DFT results

harmonic transition-state theory on r2SCAN+rVV10//rev-vdW-DF2 gives NH2NH* → NHNH* + H* on Mo(321) (remark: the same calculation in rev-vdW-DF2 missed its lab check on barriers) a log10 of the forward rate constant in s⁻¹ (200 °C) of 6.5, a log10 of the forward rate constant in s⁻¹ (300 °C) of 7.7, a log10 of the forward rate constant in s⁻¹ (400 °C) of 8.6 and a log10 of the backward rate constant in s⁻¹ (300 °C, per site at unit coverages) of -1.3.
harmonic transition-state theory on optB88-vdW//rev-vdW-DF2 gives CH2C* → CHC* + H* on Rh(111) (remark: the same calculation in rev-vdW-DF2 missed its lab check on barriers) a log10 of the forward rate constant in s⁻¹ (200 °C) of 0.8, a log10 of the forward rate constant in s⁻¹ (300 °C) of 3.0, a log10 of the forward rate constant in s⁻¹ (400 °C) of 4.6 and a log10 of the backward rate constant in s⁻¹ (300 °C, per site at unit coverages) of 5.7.
harmonic transition-state theory on RPBE//rev-vdW-DF2 gives cleavage of hydrogen from surface-bound CH2C(CH2)NH2, with CH2C(CH2)NH and H both staying adsorbed, on CoSi2(111) terminated by silicon a log10 of the forward rate constant in s⁻¹ (200 °C) of 4.2, a log10 of the forward rate constant in s⁻¹ (300 °C) of 5.7, a log10 of the forward rate constant in s⁻¹ (400 °C) of 6.8 and a log10 of the backward rate constant in s⁻¹ (300 °C, per site at unit coverages) of 4.5.
harmonic transition-state theory on RPBE//rev-vdW-DF2 predicts that transfer of the CH3NC(CH3)NCH2 ligand from adsorbed Ir(CH3NC(CH3)NCH2) to the Ir(111) surface, giving Ir* and CH3NC(CH3)NCH2* has a log10 of the forward rate constant in s⁻¹ (200 °C) of -1.2, a log10 of the forward rate constant in s⁻¹ (300 °C) of 1.0, a log10 of the forward rate constant in s⁻¹ (400 °C) of 2.6 and a log10 of the backward rate constant in s⁻¹ (300 °C, per site at unit coverages) of 4.9.
harmonic transition-state theory on RPBE//rev-vdW-DF2 predicts that the reaction Ru(CH2CHCHCH)* → Ru* + CH2CHCHCH* on Ru(0001) has a log10 of the forward rate constant in s⁻¹ (200 °C) of 5.1, a log10 of the forward rate constant in s⁻¹ (300 °C) of 6.4, a log10 of the forward rate constant in s⁻¹ (400 °C) of 7.4 and a log10 of the backward rate constant in s⁻¹ (300 °C, per site at unit coverages) of 6.0.
harmonic transition-state theory on rev-vdW-DF2 predicts that the reaction Ni(CO)4* → Ni(CO)3* + CO* on Al/Ni-terminated NiAl(110) precovered with 4.3 C2H5 per nm² (0.94 nm² cell) (remark: this method missed its lab check on clean surfaces' barriers; the layer rearranges into a higher form than its reference, and a lower one may exist; may be too fast, as any rise to the separated fragments isn't counted) has a log10 of the forward rate constant in s⁻¹ (200 °C) of 3.3, a log10 of the forward rate constant in s⁻¹ (300 °C) of 4.5, a log10 of the forward rate constant in s⁻¹ (400 °C) of 5.4 and a log10 of the reaction probability per collision from the gas (300 °C, if the layer doesn't block it) of -9.5.
harmonic transition-state theory on r2SCAN+rVV10//rev-vdW-DF2 gives *CH3CH(CH2)CH3 → *CH3CH(CH)CH3 + *H on the Al/Co-terminated CoAl(110) facet (remark: the same calculation in rev-vdW-DF2 missed its lab check on barriers; the slab's lower magnetic state isn't used) a log10 of the forward rate constant in s⁻¹ (200 °C) of 10.5, a log10 of the forward rate constant in s⁻¹ (300 °C) of 11.0, a log10 of the forward rate constant in s⁻¹ (400 °C) of 11.3 and a log10 of the backward rate constant in s⁻¹ (300 °C, per site at unit coverages) of 4.5.
harmonic transition-state theory on r2SCAN+rVV10//rev-vdW-DF2 predicts that the step HI* + Cl* → HCl* + I* on the (0001) facet of Co (remark: the same calculation in rev-vdW-DF2 missed its lab check on barriers) has a log10 of the forward rate constant in s⁻¹ (200 °C, per site at unit coverages) of 11.7, a log10 of the forward rate constant in s⁻¹ (300 °C, per site at unit coverages) of 11.8, a log10 of the forward rate constant in s⁻¹ (400 °C, per site at unit coverages) of 11.9 and a log10 of the backward rate constant in s⁻¹ (300 °C, per site at unit coverages) of 9.1.
harmonic transition-state theory on RPBE//rev-vdW-DF2 gives the reaction SiH2Br* → SiHBr* + H* on Si-terminated ZrSi2(021) (axes c < a < b) a log10 of the forward rate constant in s⁻¹ (200 °C) of 7.6, a log10 of the forward rate constant in s⁻¹ (300 °C) of 8.5, a log10 of the forward rate constant in s⁻¹ (400 °C) of 9.2 and a log10 of the backward rate constant in s⁻¹ (300 °C, per site at unit coverages) of 5.3.
harmonic transition-state theory on optB88-vdW//rev-vdW-DF2 predicts that the reaction Cu(dmap)* → Cu(CH3N(CH3)CH2C(CH3)O)* + H* on Al-terminated θ-CuAl2(001) (dmap: 1-dimethylamino-2-propoxide) (remark: the same calculation in rev-vdW-DF2 missed its lab check on barriers; the barrier may be too low, as DFT didn't follow the whole path) has a log10 of the forward rate constant in s⁻¹ (200 °C) of -2.0, a log10 of the forward rate constant in s⁻¹ (300 °C) of 0.8, a log10 of the forward rate constant in s⁻¹ (400 °C) of 2.7 and a log10 of the backward rate constant in s⁻¹ (300 °C, per site at unit coverages) of 3.4.
harmonic transition-state theory on RPBE//rev-vdW-DF2 predicts that the elementary step SiHBr2* + * → SiHBr* + Br* on tetragonal MoSi2(112) with Si termination (remark: the saddle is mainly another motion than the bond's breaking) has a log10 of the forward rate constant in s⁻¹ (200 °C) of 8.6, a log10 of the forward rate constant in s⁻¹ (300 °C) of 9.2, a log10 of the forward rate constant in s⁻¹ (400 °C) of 9.7 and a log10 of the backward rate constant in s⁻¹ (300 °C, per site at unit coverages) of 6.1.
harmonic transition-state theory on r2SCAN+rVV10//rev-vdW-DF2 predicts that TiCl2_ad → TiCl_ad + Cl_ad on TiSi2(021) (C49 phase, Si termination, axes b > c > a) (remark: the same calculation in rev-vdW-DF2 missed its lab check on barriers) has a log10 of the forward rate constant in s⁻¹ (200 °C) of 11.2, a log10 of the forward rate constant in s⁻¹ (300 °C) of 11.5, a log10 of the forward rate constant in s⁻¹ (400 °C) of 11.7 and a log10 of the backward rate constant in s⁻¹ (300 °C, per site at unit coverages) of 8.1.
harmonic transition-state theory on RPBE//rev-vdW-DF2 predicts that the dissociation of adsorbed Al(N(CH3)2)F into Al(N(CH3)2)* and F* on Al-terminated γ-TiAl(110) has a log10 of the forward rate constant in s⁻¹ (200 °C) of 1.9, a log10 of the forward rate constant in s⁻¹ (300 °C) of 3.7, a log10 of the forward rate constant in s⁻¹ (400 °C) of 5.0 and a log10 of the backward rate constant in s⁻¹ (300 °C, per site at unit coverages) of 11.6.
harmonic transition-state theory on r2SCAN+rVV10//rev-vdW-DF2 gives cleavage of iodine from surface-bound Al(CH3)I2, with Al(CH3)I and I both staying adsorbed, on Al3Ti(110) terminated by aluminum (remark: the same calculation in rev-vdW-DF2 missed its lab check on barriers) a log10 of the forward rate constant in s⁻¹ (200 °C) of 11.9, a log10 of the forward rate constant in s⁻¹ (300 °C) of 12.0, a log10 of the forward rate constant in s⁻¹ (400 °C) of 12.0, a log10 of the backward rate constant in s⁻¹ (300 °C, per site at unit coverages) of 11.9 and a log10 of the reaction probability per collision from the gas (300 °C) of 0.0.
harmonic transition-state theory on rev-vdW-DF2 predicts that the splitting of surface-bound NH2 into surface-bound NH and one hydrogen adatom on the (001) face of beta-Mo2N terminated by molybdenum and nitrogen (remark: this method missed its lab check on barriers) has a log10 of the forward rate constant in s⁻¹ (200 °C) of 2.9, a log10 of the forward rate constant in s⁻¹ (300 °C) of 4.7, a log10 of the forward rate constant in s⁻¹ (400 °C) of 6.0 and a log10 of the backward rate constant in s⁻¹ (300 °C, per site at unit coverages) of 0.4.
harmonic transition-state theory on r2SCAN+rVV10//rev-vdW-DF2 predicts that the decomposition of surface-bound O2 to 2 surface-bound oxygen atoms on the Pt(111) facet (remark: the same calculation in rev-vdW-DF2 missed its lab check on barriers; may include the slab's own magnetism) has a log10 of the forward rate constant in s⁻¹ (200 °C) of 9.6, a log10 of the forward rate constant in s⁻¹ (300 °C) of 10.2, a log10 of the forward rate constant in s⁻¹ (400 °C) of 10.7, a log10 of the backward rate constant in s⁻¹ (300 °C, per site at unit coverages) of -7.8 and a log10 of the reaction probability per collision from the gas (300 °C) of 0.0.